[r2SCAN+rVV10] NbRhGe (space group Pnma), face: (2 1 0): (210) surface energy (lowest-energy termination) = 2.17 J m⁻², WF of the (210) termination with the lowest surface energy = 4.79 eV